DFT results

1. an O vacancy with added 2 H near the interface of orthorhombic Hf0.5Zr0.5O2(100) on amorphous SiO2, 1.8 Å into the orthorhombic Hf0.5Zr0.5O2 from interface 1: HISS (remark: one site in one model; the same calculation in HSE06 missed its lab check) (0/-1) charge transition level above the VBM of orthorhombic Hf₀.₅Zr₀.₅O₂ 5.77 eV, (0/-2) charge transition level above the VBM of orthorhombic Hf₀.₅Zr₀.₅O₂ 5.89 eV, (-1/-2) charge transition level above the VBM of orthorhombic Hf₀.₅Zr₀.₅O₂ 6.01 eV